Computed values

formula, case, method, computed smallest direct gap [eV]
Al3Se2S, sheet, PBE0@PBE, 3.411